With PBEsol on HSE06 geometries, we obtain for S on N's site next to S on N's site in wurtzite AlN [P63mc] (charge -1, spin 1/2, about Cs symmetry, nucleus: N with 4 Al at 1.85 to 1.91 Å, 3.25 Å from the atom with the most spin) an isotropic part of the nitrogen-14 hyperfine tensor of 31.0 MHz, a ¹⁴N dipolar HFCC A_dip (A∥ = A_iso + 2A_dip) of 1.84 MHz, an e²Qq/h (¹⁴N) of -0.12 MHz and a net spin within the atom's Voronoi cell of 0.055 electrons.